First-principles data

When La₃NiGa₃Ge₂ (No. 189) is calculated with r²SCAN, the abs. cross section per particle volume (small sphere in water, 400–700 nm) is 11 μm²/μm³ and the abs. cross section per particle volume (small sphere in water, 700–1350 nm) is 3.9 μm²/μm³. We ran r²SCAN on Ca₂IrGa₃ (No. 194) and found that its abs. cross section per particle volume (small sphere in water, 400–700 nm) is 14 μm²/μm³ and its abs. cross section per particle volume (small sphere in water, 700–1350 nm) is 6.3 μm²/μm³. When spinel NiCo₂S₄ is calculated with r²SCAN, the abs. cross section per particle volume (small sphere in water, 400–700 nm) is 17 μm²/μm³ and the abs. cross section per particle volume (small sphere in water, 700–1350 nm) is 6.5 μm²/μm³. We ran r2SCAN+rVV10 on CaInSnBi (No. 47) and found that its abs. cross section per particle volume (small sphere in water, 400–700 nm) is 14 μm²/μm³ and its abs. cross section per particle volume (small sphere in water, 700–1350 nm) is 2.6 μm²/μm³. When Y8Si3PTe3 (R-3m) is calculated with r2SCAN+rVV10, the abs. cross section per particle volume (small sphere in water, 400–700 nm) is 16 μm²/μm³ and the abs. cross section per particle volume (small sphere in water, 700–1350 nm) is 6.1 μm²/μm³. We ran r²SCAN on Zr4NiPt (I422) and found that its abs. cross section per particle volume (small sphere in water, 400–700 nm) is 15 μm²/μm³ and its abs. cross section per particle volume (small sphere in water, 700–1350 nm) is 4.0 μm²/μm³. When MoCrCo₂ (No. 123) is calculated with r²SCAN, the abs. cross section per particle volume (small sphere in water, 400–700 nm) is 7.9 μm²/μm³ and the abs. cross section per particle volume (small sphere in water, 700–1350 nm) is 3.0 μm²/μm³. When Y6Te3SeS2 (C2/m) is calculated with r2SCAN+rVV10, the abs. cross section per particle volume (small sphere in water, 400–700 nm) is 29 μm²/μm³ and the abs. cross section per particle volume (small sphere in water, 700–1350 nm) is 8.4 μm²/μm³. We ran r²SCAN on Ti₅Al (No. 189) and found that its abs. cross section per particle volume (small sphere in water, 400–700 nm) is 13 μm²/μm³ and its abs. cross section per particle volume (small sphere in water, 700–1350 nm) is 3.8 μm²/μm³. We ran r²SCAN on Sc₅Ir₄Zn (No. 123) and found that its abs. cross section per particle volume (small sphere in water, 400–700 nm) is 22 μm²/μm³ and its abs. cross section per particle volume (small sphere in water, 700–1350 nm) is 3.9 μm²/μm³. When Nb6MoPt (Pm-3) is calculated with r²SCAN, the abs. cross section per particle volume (small sphere in water, 400–700 nm) is 11 μm²/μm³ and the abs. cross section per particle volume (small sphere in water, 700–1350 nm) is 2.8 μm²/μm³. When IrZn15 (P-6m2) is calculated with r²SCAN, the abs. cross section per particle volume (small sphere in water, 400–700 nm) is 9.1 μm²/μm³ and the abs. cross section per particle volume (small sphere in water, 700–1350 nm) is 3.7 μm²/μm³. When Ba₃Rh₂Ga₉ (No. 71) is calculated with r²SCAN, the abs. cross section per particle volume (small sphere in water, 400–700 nm) is 18 μm²/μm³ and the abs. cross section per particle volume (small sphere in water, 700–1350 nm) is 5.3 μm²/μm³. We ran r²SCAN on Sc3Mg3Pt2Au (P-62m) and found that its abs. cross section per particle volume (small sphere in water, 400–700 nm) is 22 μm²/μm³ and its abs. cross section per particle volume (small sphere in water, 700–1350 nm) is 5.6 μm²/μm³. When Ti5WIr4 (P4/mmm) is calculated with r²SCAN, the abs. cross section per particle volume (small sphere in water, 400–700 nm) is 11 μm²/μm³ and the abs. cross section per particle volume (small sphere in water, 700–1350 nm) is 4.7 μm²/μm³. We ran r²SCAN on Cu₅Zn₆ (No. 71) and found that its abs. cross section per particle volume (small sphere in water, 400–700 nm) is 25 μm²/μm³ and its abs. cross section per particle volume (small sphere in water, 700–1350 nm) is 1.1 μm²/μm³. We ran r²SCAN on La2Ni4GaSb3 (P-4m2) and found that its abs. cross section per particle volume (small sphere in water, 400–700 nm) is 17 μm²/μm³ and its abs. cross section per particle volume (small sphere in water, 700–1350 nm) is 8.8 μm²/μm³. When KReCl₆ (No. 216) is calculated with r2SCAN+rVV10, the abs. cross section per particle volume (small sphere in water, 400–700 nm) is 8.1 μm²/μm³ and the abs. cross section per particle volume (small sphere in water, 700–1350 nm) is 0.82 μm²/μm³. We ran r2SCAN+U on Sr₄NiRh₃O₁₂ (No. 229) and found that its abs. cross section per particle volume (small sphere in water, 400–700 nm) is 30 μm²/μm³ and its abs. cross section per particle volume (small sphere in water, 700–1350 nm) is 12 μm²/μm³. We ran r²SCAN on NbMo (No. 129) and found that its abs. cross section per particle volume (small sphere in water, 400–700 nm) is 10 μm²/μm³ and its abs. cross section per particle volume (small sphere in water, 700–1350 nm) is 3.8 μm²/μm³. We ran r²SCAN on La₄CoZn₃ (No. 123) and found that its abs. cross section per particle volume (small sphere in water, 400–700 nm) is 18 μm²/μm³ and its abs. cross section per particle volume (small sphere in water, 700–1350 nm) is 5.8 μm²/μm³. We ran r²SCAN on Nb₂O₃ (No. 15) and found that its abs. cross section per particle volume (small sphere in water, 400–700 nm) is 8.2 μm²/μm³ and its abs. cross section per particle volume (small sphere in water, 700–1350 nm) is 3.6 μm²/μm³. When FrAmTe₂ (No. 166) is calculated with r2SCAN+rVV10, the abs. cross section per particle volume (small sphere in water, 400–700 nm) is 7.2 μm²/μm³ and the abs. cross section per particle volume (small sphere in water, 700–1350 nm) is 3.5 μm²/μm³. We ran r²SCAN on LaSbO (No. 12) and found that its abs. cross section per particle volume (small sphere in water, 400–700 nm) is 14 μm²/μm³ and its abs. cross section per particle volume (small sphere in water, 700–1350 nm) is 6.0 μm²/μm³. We ran r²SCAN on Ca₅Mg₂Zn₂Ga (No. 127) and found that its abs. cross section per particle volume (small sphere in water, 400–700 nm) is 32 μm²/μm³ and its abs. cross section per particle volume (small sphere in water, 700–1350 nm) is 5.6 μm²/μm³. We ran r²SCAN on Hf₂Ni₃AgAl₂ (No. 156) and found that its abs. cross section per particle volume (small sphere in water, 400–700 nm) is 12 μm²/μm³ and its abs. cross section per particle volume (small sphere in water, 700–1350 nm) is 7.4 μm²/μm³. When YNiRh (No. 74) is calculated with r²SCAN, the abs. cross section per particle volume (small sphere in water, 400–700 nm) is 14 μm²/μm³ and the abs. cross section per particle volume (small sphere in water, 700–1350 nm) is 4.3 μm²/μm³. We ran r²SCAN on BaAg (Cmcm) and found that its abs. cross section per particle volume (small sphere in water, 400–700 nm) is 39 μm²/μm³ and its abs. cross section per particle volume (small sphere in water, 700–1350 nm) is 8.2 μm²/μm³. When Nb₂Ni₃Ga (No. 69) is calculated with r²SCAN, the abs. cross section per particle volume (small sphere in water, 400–700 nm) is 9.8 μm²/μm³ and the abs. cross section per particle volume (small sphere in water, 700–1350 nm) is 3.6 μm²/μm³. We ran r²SCAN on Y₃Ir₄Sn₄ (No. 71) and found that its abs. cross section per particle volume (small sphere in water, 400–700 nm) is 17 μm²/μm³ and its abs. cross section per particle volume (small sphere in water, 700–1350 nm) is 7.3 μm²/μm³. When Zr₇Ta (No. 225) is calculated with r²SCAN, the abs. cross section per particle volume (small sphere in water, 400–700 nm) is 15 μm²/μm³ and the abs. cross section per particle volume (small sphere in water, 700–1350 nm) is 4.7 μm²/μm³. When CaYMgZn (No. 216) is calculated with r²SCAN, the abs. cross section per particle volume (small sphere in water, 400–700 nm) is 22 μm²/μm³ and the abs. cross section per particle volume (small sphere in water, 700–1350 nm) is 8.7 μm²/μm³.